Calculated properties

L12 AlCu₃ (Pm3̄m, No. 221)
functional: r2SCAN
E_f: -0.19 eV atom⁻¹
observed: AlCu3 (phase not stated): formation enthalpy = -16.8 kcal/mol (298 K)

tantalum tetratelluride (P4/ncc, No. 130)
functional: r2SCAN
E_f: -0.29 eV atom⁻¹

L12 InLa₃ (Pm3̄m, No. 221)
functional: r2SCAN+rVV10
E_f: -0.39 eV atom⁻¹

double perovskite OsNiCa₂O₆
functional: r2SCAN
E_f: -2.09 eV atom⁻¹

Hf₂ScN₂ (Immm, No. 71)
functional: PBEsol
E_f: -1.58 eV atom⁻¹

NiBa₁₆Ge₁₆Si₁₅ (R3, No. 146)
functional: r2SCAN
E_f: -0.50 eV atom⁻¹

In₈Ag₈AsTe₁₅ (C2, No. 5)
functional: HSEsol
E_f: -0.33 eV atom⁻¹

FeRb₃Cl₅ (I422, No. 97)
functional: r2SCAN+U+rVV10
E_f: -1.92 eV atom⁻¹

NbSe5 (Cmcm)
functional: r2SCAN+rVV10
E_f: -0.48 eV atom⁻¹

Cd₂KSb₂ (P4/nmm, No. 129)
functional: r2SCAN+rVV10
E_f: -0.33 eV atom⁻¹

SnTe₃ (P2₁/m, No. 11)
functional: r2SCAN+rVV10
E_f: -0.08 eV atom⁻¹

Ru₂CeB₂ (Fddd, No. 70)
functional: r2SCAN
E_f: -0.60 eV atom⁻¹

GaCoEr (Pnma, No. 62)
functional: r2SCAN
E_f: -0.49 eV atom⁻¹

NdLi₃Te₃ (R3̄, No. 148)
functional: r2SCAN+rVV10
E_f: -1.35 eV atom⁻¹

GeSi2S6 (I-42d)
functional: r2SCAN+rVV10
E_f: -0.63 eV atom⁻¹

Ru₃Sc₅ (P6₃/mcm, No. 193)
functional: PBEsol
E_f: -0.41 eV atom⁻¹

GaCuTeSe (I2₁2₁2₁, No. 24)
functional: r2SCAN+rVV10
E_f: -0.42 eV atom⁻¹

InCrTeO6 (P-31c)
functional: r2SCAN+U+rVV10
E_f: -1.79 eV atom⁻¹

WHg₇Tl₁₆Te₁₆ (Cm, No. 8)
functional: r2SCAN+rVV10
E_f: -0.16 eV atom⁻¹

Pb8SnGe7F48 (P-1)
functional: PBE0
E_f: -2.58 eV atom⁻¹

GaLi₄F₇ (P1̄, No. 2)
functional: r2SCAN+rVV10
E_f: -3.11 eV atom⁻¹

platinum(IV) sulfide (P3̄m1, No. 164)
functional: vdW-DF-cx
E_f: -0.41 eV atom⁻¹
observed: formation enthalpy = -26.64 kcal/mol (298 K)

Al₂PrSi₂ (P3̄m1, No. 164)
functional: r2SCAN
E_f: -0.43 eV atom⁻¹

CrCa₂O₄ (Pnma, No. 62)
functional: r2SCAN+U
E_f: -2.86 eV atom⁻¹